Calculated properties

r2SCAN predicts that In3BP2Sb2 [Pmm2] has a lowest zone-center optical phonon frequency (negative if imaginary) of -217.5 1/cm.
r2SCAN gives Pd3Au [I4/mmm] (-0.75% equibiaxial strain in (100)) a volume of 15.5 Å3/atom.
LDA+U gives Pd2GeO6 [C2/m] a directionally averaged hole effective mass (harmonic mean) of 2.142 mₑ.
WC predicts that Au2AgIn [I-4m2] has an electronic DOS in a window of about ±0.2 eV centered on the Fermi energy of 0.290 states/eV per atom and a mean Fermi speed of 11.21 10⁵ m/s.
MACE-MPA-0 (machine-learned potential) predicts that Gd3ZrO [P-4m2] (ε_[001] = -1.5%, uniaxial) has a volume of 23.2 Å3/atom.
mBEEF predicts that Al5P2AsBi2 [I-4m2] has a directionally averaged hole effective mass (harmonic mean) of 0.361 mₑ.
HSE03 predicts that Cu3ZnN [Pm-3m] has a computed VBM–CBM gap of 0.00 eV.
r2SCAN gives C15 NbCr2 [Fd-3m] (ε_[001] = +0.8%, uniaxial) an electronic DOS in a window of about ±0.2 eV centered on the Fermi energy of 0.997 states/eV per atom, a strain energy of 0.387 meV atom⁻¹ and an applied uniaxial stress (σ > 0 for tension) of 1.195 GPa.